Simulation summary

trigonal Sc3TiMnP5 (P3m1) was studied in r2SCAN+rVV10, where its calculated energy gap equals 0.00 eV.

Within HSE06, CaCu2O2 (I41/amd) is found to have a calculated energy gap of 2.75 eV.

Within r2SCAN, triclinic Mg2Zn2SiN4 (P-1) is found to have a calculated energy gap of 2.11 eV.

monoclinic IrWSe5 (P21) was studied in r2SCAN+rVV10, where its calculated energy gap equals 0.32 eV.

Within HSE06, orthorhombic NaCaBiO4 (Pnma) is found to have a calculated energy gap of 2.84 eV.

Zr9B10N4 (P-6m2) was studied in r2SCAN, where its calculated energy gap equals 0.00 eV.

lammerite (Cu3(AsO4)2) (P21/c) was studied in r2SCAN+U, where its calculated energy gap equals 2.09 eV.

NaTaWN4 (Pmn21) was studied in r2SCAN, where its calculated energy gap equals 1.62 eV.

Within r2SCAN+rVV10, Zr3CO4 (P21/m) is found to have a calculated energy gap of 0.00 eV.

Within r2SCAN, trigonal Rh5AuC4 (P-3m1) is found to have a calculated energy gap of 0.00 eV.

Within r2SCAN, InAl3N4 (P21) is found to have a calculated energy gap of 3.12 eV.

tetragonal Rb2SrCdI6 (I4/m) was studied in r2SCAN+rVV10, where its calculated energy gap equals 2.97 eV.